Calculated properties

Formula; Space group; System; Functional; Remark; Result
monoclinic O₂Zr; -; Hᵢ-La(Zr) complex, charge -1, spin 1/2, about C1 symmetry, nucleus: Zr with 7 O at 2.14 to 2.23 Å and 1 H at 2.37 Å, with the most spin; HSE06; this charge is never the stable one; "Voronoi atomic spin population ρ 0.383 electrons; s-projected spin magnetization within the atom's PAW sphere 0.029 electrons; integrated d spin density inside the atomic PAW sphere 0.277 electrons; f-electron spin density integrated over the atomic PAW sphere 0.001 electrons"
4H-CSi; -; La(C) defect, polytype 4H, h site of the C sublattice, charge q = +3, relaxed geometry with off-site La; PBEsol (partly with r2SCAN force constants) + T-matrix; "not checked against measurements; the defect's scattering is probably a little low; a charged defect's resonance can depend on the cell's size; from a small supercell, whose images affect the defect strongly"; lowest resonant phonon-scattering frequency, sharp or broad, from the scattering phase shifts 2.5 THz
amorphous SiO2 with 4.1 OH per nm²; -; "reaction O-H* + O-Mg(EtCp)* → (O)2Mg* + EtCpH (later ligand exchange; following O-H* + Mg(EtCp)2 → O-Mg(EtCp)* + EtCpH; the grafted Mg is bonded to one O and one OH of the surface), 1.45 nm² cell"; RPBE//r2SCAN+rVV10; "r2SCAN+rVV10 missed its lab check on barriers; one patch of a glass that a learned potential made"; "forward barrier, largest rise from a minimum to a saddle point 0.67 eV; back-reaction barrier from the surface-bound products 0.35 eV; overall energy barrier including desorption (largest rise from any state to a subsequent one) 0.98 eV"
amorphous InZnO_x (In/Zn = 2/1); -; O atom (neighbours Zn at 2.06 Å (which has 4 O), In at 2.12 Å (5 O), In at 2.17 Å (6 O), In at 2.37 Å (6 O)), pristine structure from quench run 6, 1 eV line broadening, absolute energy scale set by the measured peak of ZnO; r2SCAN with half a core hole; "such values missed their lab check; a learned potential made the glass"; "O K-edge XANES onset energy at σ = 0.25 Mb 531.30 eV; center of gravity of the O K-edge absorption from 528 to 548 eV 538.33 eV; 1st peak energy in O K-XANES (of 4 peaks) 533.2 eV; E_peak (O K-edge XAS, 2nd of 4 peaks) 536.8 eV; E_peak (O K-edge absorption, peak 3 of 4) 538.9 eV; O K-edge XAS peak position (4th of 4 peaks) 545.1 eV"
one H atom on suspended monolayer hexagonal BN with a 21.8° tilt boundary composed of pentagon and heptagon rings that has B–B bonds; -; the relaxed defect's faces differ, one named the top side; transition-state theory on rev-vdW-DF2 on r2SCAN+rVV10 geometries; "not checked against measurements; the atom probably desorbs more easily than it passes; rough, by a factor of ten or more; no tunnelling"; "log10 of the hopping rate through the sheet in s⁻¹ from the landing site of a guest approaching from above, 25 °C -15.3; log10 of the hopping rate through the sheet in s⁻¹ from the landing site of a guest approaching from above, 400 °C 0.6"
reaction H2* → 2 H* on Si-terminated CoSi2(111) precovered with 10.8 H per nm²; -; slab area 1.12 × 10⁻¹⁴ cm² per cell; rev-vdW-DF2; -; "H···H distance in the TS, breaking bond 0.99 Å; transition-state imaginary-mode wavenumber with immobile slab atoms, sign dropped 1004 cm-1; net charge on the adsorbate at the saddle point (Bader partitioning) -0.33 e; E_ZPE(TS) − E_ZPE(IS) 0.01 eV"
a free-standing (110) film of 10 cation layers cut from zinc blende (F-43m) ZnO; -; indexed on a 4.5 × 4.5 × 4.5 Å cell, 2×2 cell, with 6 H2O taken up on each face per 58 Å² cell; one-shot HSE06 on r2SCAN+rVV10 orbitals and geometries; "not checked against measurements; sensitive to the arrangement of H; the k-mesh can miss a band edge"; χ (bulk CBM, two-surface average) 3.79 eV
an adlayer of atomic F on Al-terminated NiAl(100); -; 1.0 nm² cell; rev-vdW-DF2; not checked against measurements; ΔE_f per adsorbate at 16.1 nm^-2 vs. F₂(g), mean -4.53 eV
OH⁻-mediated W–O bond scission in the WO₃ model cluster WO₂(OH)-OWO₂OH in water; -; with 4 extra water molecules treated explicitly, 1 mol L⁻¹ etchant, via hydrolysis; r2SCAN-D4/SMD//B3LYP-D4; "this method missed its lab check; the metal has fewer neighbors than in many solids, so may react far more easily than its film; the metal may hold too few waters; ωB97M-V's barriers on metals are below measured ones; forms with a further bridge, which can be much lower, were left out"; "effective activation Gibbs energy at 25 °C (maximum rise above the lowest preceding minimum, reactants included) 42.5 kJ/mol; decadic logarithm of the Eyring–Polanyi rate per bond in s⁻¹ at 25 °C with etchant at 1 mol dm⁻³ 5.3"
pre-reaction complex of the gas-phase ligand exchange AlF₃ + SiH(CH₃)₃ → AlHF₂ + SiF(CH₃)₃; -; S = 0; ωB97M-V//ωB97X-D3(BJ); not checked against measurements; ΔH_298 with respect to the isolated reactants -65.7 kJ/mol
zinc-blende InSb; F-43m; Sc on In's site, in the growth that favours it most, with chemical potentials relative to the elements of -2.27 eV for Sc and -0.41 eV for In; r2SCAN+rVV10 with HSE06 band edges; "an unsure finite-size correction; not checked against measurements"; "energy of formation for net charge 0 with the electron chemical potential at the VBM 1.27 eV; ΔH_f (E_F = E_VBM + E_g/2) 1.27 eV"
W(110) with 0.9 F per nm² on its terrace; -; etch step *WF4 + *F → WF5(g) (the W is an adatom, and takes F from the terrace), 1.13 nm² cell; RPBE//r2SCAN+rVV10; "not checked against measurements; a higher saddle may lie on the way"; barrier height above an intermediate 0.88 eV
reaction Hf(CH3O)(MeCp)(CH3)* → Hf(CH3O)(MeCp)* + CH3* on Hf/N-terminated HfN(100); -; -; RPBE//rev-vdW-DF2; this method puts whole depositions too far uphill; reaction energy for separately adsorbed reactants and products -0.04 eV
amorphous InGaO_x (In/Ga = 1/1); -; "O atom (neighbours Ga at 1.99 Å (which has 5 O), In at 2.15 Å (5 O), In at 2.18 Å (6 O), In at 2.45 Å (5 O); 2.8 Å from the defect) at an O vacancy (charge +2; the missing O was bonded to 3 In; nearest metals In at 2.7 Å, In at 2.7 Å, Ga at 2.8 Å, In at 2.9 Å and In at 3.2 Å)"; r2SCAN; "not checked against measurements; a learned potential made the glass; without the cell's charged background, about 0.2 eV higher per unit of positive charge; with the core hole its sign may differ"; "ΔE_B(O 1s, initial state) with respect to the pristine-film O average 0.10 eV; initial-state oxygen 1s core-electron binding energy minus that of the same atom without the defect 0.42 eV"
amorphous HfO2 on amorphous InGaZn4O7; -; "In atom (bonded to 5 O at 2.07 to 2.25 Å; 3.3 Å from the defect's centre; 0.6 Å into the amorphous InGaZn4O7 from the interface) at an O vacancy (charge 0; 2.0 Å into the amorphous InGaZn4O7 from the interface) in a stack"; HSE06; "one small model of the interface; includes a wider rearrangement of the stack; atoms move off their sites"; IAO partial charge on In in the ground state 1.10 e
gas-phase ion-pair formation e⁻ + InMe2(OAc) → InMe(OAc)⁺ + CH3⁻ + e⁻; -; -; CCSD(T)//ωB97X-D3(BJ); not checked against measurements; thermochemical threshold at 0 K 9.25 eV
hydroxylated monoclinic HfO2(-111), with 2.3 terminal OH and 2.3 bridging OH per nm²; -; "band of the Hf-F stretch of F bonded to Hf and Mo (the higher in wavenumber of 2 such; 2 modes per cell) at the reacting site before the step O-MoF5* + H2O → O-MoF4(OH)* + HF (earlier: MoF6 binds at O-H and loses F as HF), 1.3 nm² cell"; r2SCAN+rVV10; "such values missed their lab check in r2SCAN+rVV10; other bonds also changed, which the equation doesn't show; less sure, as it couples to atoms that were held"; "ω_harm (intensity-weighted mean) 470 cm-1; harmonic band position after H → D exchange 467 cm-1"
Ru/Ag(111) (single adatom, 3% biaxial compression); -; -; RPBE; the same calculation in r2SCAN+rVV10 missed its lab check on metal adatoms; E_ad, free-atom reference (negative for exothermic adsorption) -1.908 eV
alpha-GaN; -; Mn(Ga)-Cd(Ga) complex, charge 0, spin 3/2, about Cs symmetry, nucleus: Mn with 4 N at 1.79 to 1.94 Å, part of the defect and with the most spin; PBEsol on HSE06 geometries; "not checked against measurements; the sign means little, as η is near 1"; ⁵⁵Mn quadrupole coupling constant C_Q 63.9 MHz
amorphous In-Ga-Zn oxide (In:Ga:Zn = 3:1:1); -; "In atom (bonded to 5 O; 3.98 Å from the defect) at interstitial H (charge -1; as H on metal; nearest metals Zn at 1.6 Å, In at 2.0 Å, In at 2.7 Å, Ga at 3.1 Å and In at 3.4 Å)"; r2SCAN; "such values missed their lab check, which had only other elements; a learned potential made the glass; usually not the lowest form at this charge"; "¹¹⁵In C_Q 318 MHz; asymmetry parameter η of the electric field gradient tensor 0.41"
theta-Al₂O₃; -; Si(Al) defect, charge +1, Cs symmetry, atom: the defect's Si, with 4 O as neighbours; r2SCAN; -; "Einstein wavenumber ν̃_E in the stiffest direction with the remaining atoms held fixed 682 cm-1; ν̃_E (intermediate-stiffness axis, all other atoms fixed) 657 cm-1; single-atom vibrational frequency in the softest direction with all other atoms frozen 604 cm-1"
rock-salt PbSe; -; In(Pb) defect; r2SCAN+rVV10 with HSE06 band edges; "spin-orbit coupling matters here, and is left out; this method missed its lab check"; "(+1/-1) defect level above the top of the valence band 0.57 eV; (+1/-1) defect level below the bottom of the conduction band 0.15 eV"
bare bixbyite Y2O3(111); -; reaction Y(SCH3)3* + 3 H* (on O) → Y vacancy holding 3 H + Y(SCH3)3(g) at a top Y atom (originally bonded to 5 O), 1.94 nm² cell; RPBE//r2SCAN+rVV10; "not checked against measurements; a state may be metastable"; energy required for desorption of the etch product 4.20 eV
an extra N atom in amorphous Ru80P20; -; mean over cells, at the highest saddle of the easiest endless path; r2SCAN; a learned potential made the glass; "closest host-atom distance from N 1.89 Å; N coordination number 4"
L1₂ Al₃Sc Σ11 (113)[1-10] symmetric tilt grain boundary with Mn replacing Al; -; 0.9 solute atoms/nm²; LDA + Landauer transport; "the same calculation in r2SCAN missed its lab check on pure metals' clean boundaries; what a magnetic solute adds depends strongly on the functional; may not be converged"; "Δγ_GB (specific resistance change from the clean GB) -0.050 fΩ m²; AR 1.66 fΩ m²; ⟨R⟩, average electron reflection probability 48.8 %; ballistic Landauer conductance per unit area 0.2933 ×10¹⁵ S/m²"
otherwise H-covered Si(001)-2×1; -; band of the symmetric Ge-H stretch of GeH3 bonded to Si (one mode per cell) at the reacting site after the step Ge2H6(g) → GeH3* + GeH3* (at the two atoms of one dimer (bare Si and bare Ge)), 2.4 nm² cell; rev-vdW-DF2; the product may have lower forms; mean bond distance of the stretching bonds 1.543 Å
NH₃* → NH₂* + H* on the Al-terminated D0₂₃ ZrAl₃(110) surface; -; -; harmonic transition-state theory on rev-vdW-DF2; this method missed its lab check on barriers; "200 °C forward rate constant, log10(k/s⁻¹) 3.7; 300 °C forward rate constant, log10(k/s⁻¹) 5.2; 400 °C forward rate constant, log10(k/s⁻¹) 6.3; log10 of the backward rate constant in site⁻¹ s⁻¹ at 300 °C and unit coverages -2.3; reactive sticking coefficient at 300 °C (log10) -2.3"
tetragonal CNTi₂; I4₁/amd, #141; V_Ti–O complex, 5-fold Ti-coordinated O, matrix C moved away from the lattice positions; r2SCAN; rough, from a coarse k-mesh; relaxation volume 0.0 Å³
unsupported (001) nanosheet comprising 6 cationic layers of m-Hf₀.₅Zr₀.₅O₂ (P21/c); -; Hf and Zr in alternate planes, 2×1 cell, bare, doped with 1 La for Hf and 1 interstitial H per 53 Å² cell, dopants in the second cation layer at the face with the lower vacuum level before doping; one-shot HSE06 on r2SCAN+rVV10 orbitals and geometries; "not checked against measurements; includes a move of the H to the surface"; solution energy with chemical potentials set by H₂O, hexagonal La₂O₃ and monoclinic HfO₂ 0.235 eV per La
aqueous-phase oxidative attack of H₂O₂ on the Ge–Ge bond of a Ge(OH)₂F-GeH₃ cluster representing germanium; -; microsolvated by 3 additional H2O, c(etchant) = 1 mol/L, oxidation in multiple steps; PBE0-D3(BJ)/SMD//B3LYP-D4; "this method missed its lab check; ωB97M-V's barriers for Ge and SiGe are far above those from measured etch rates"; "effective activation Gibbs energy at 25 °C (maximum rise above the lowest preceding minimum, reactants included) 99.0 kJ/mol; decadic logarithm of the Eyring–Polanyi rate per bond in s⁻¹ at 25 °C with etchant at 1 mol dm⁻³ -4.5"
transition state 2 of the aqueous-phase Cd(OH)(H₂O)₂-TeH + HBr reaction (Cd–Te scission, cluster model of CdTe); -; "3 further explicit waters, etchant at 1 mol/L, its parts already together, a path on which the metal first binds the new group; at this point: Cd-O forms and Cd-Te breaks"; ωB97M-V/SMD//B3LYP-D4; -; "Wiberg bond order between the central Cd and the leaving Te 0.05; IAO atomic charge at the Cd centre 1.50 e; IAO atomic charge on the departing Te atom -0.76 e; bond order (Wiberg) of the nascent Cd–O bond 0.09"
HNMe2 adsorbed on bare anatase TiO2(001); -; adsorbed as the whole molecule, 0.78 per square nanometre; ωB97M-V//r2SCAN+rVV10; "the real surface's reconstruction is left out; the surface is metastable, as it has a lower form; a bond of the surface opens"; adsorption energy, negative when adsorption is favourable -2.08 eV